Computed values

| compound | space group | system | functional | result |
|---|---|---|---|---|
| zinc-blende CuCl | No. 216 | S atom occupying a Cl lattice site, on 1 of 16 sublattice sites | PBEsol | lattice constant a 5.294 Å; mean distance from the doped site to its 4 nearest neighbours 2.147 Å; change in volume per atom -0.044 % |
| In₃GaP₄ | No. 25 | +1.5% biaxial strain in the (001) plane | PBEsol | lattice constant a 4.134 Å; lattice constant b 8.286 Å; lattice constant c 5.677 Å |
| Pt₃Fe | No. 123 | - | PBE | lattice constant a 3.921 Å; lattice constant c 3.878 Å |
| YSc5N6 | Pmmm | - | r2SCAN | lattice constant a 3.232 Å; lattice constant b 4.591 Å; lattice constant c 9.720 Å |